antiferrodistortive STO, substitutional Zn impurity at the Ti site, charge -1, spin 1/2, about C1 symmetry, nucleus: Sr with 12 O at 2.51 to 2.97 Å, 2.51 Å from the atom with the most spin
functional: DD-PBE0 on HSE06 geometries
remark: this charge is never the stable one; some of the distortion may be the host's own; the isotropic part lacks core polarization
isotropic ⁸⁷Sr hyperfine coupling constant: 4.19 MHz
dipolar hyperfine coupling constant T of ⁸⁷Sr (A∥ = a<sub>iso</sub> + 2T): -0.33 MHz